DFT results

With revPBE, we obtain for Al₃N₄Sc (space group Pm3̄m) (remark: doubtful: it includes the strain energy of another functional's geometry) a mixing energy relative to ScN and AlN in the Fm3̄m structure of 158.5 meV atom⁻¹.
With DFT-r2SCAN, we obtain for the neutral V_Y defect (7-fold site) in O₉Sc₄Y₂ (space group R3) (60-site supercell) a total magnetic moment per cell of 3 Bohr magnetons and a largest single-site spin moment (m_max) of 0.653 Bohr magnetons.